DFT results

sodium ferrate(V) (No. 42) was studied in r2SCAN+U, where its volume equals 12.5 Å³/atom.
Within DFT (r2SCAN), Ti(SO3)(SO4) (R3) is found to have a volume of 14.2 Å³/atom.